DFT results

At the SevenNet-l3i5+D3(BJ) (machine-learned potential) level, InAlO₃ [R32] (-2% isotropic strain within the (101̄0) plane) shows a volume per atom of 10.5 A^3/atom.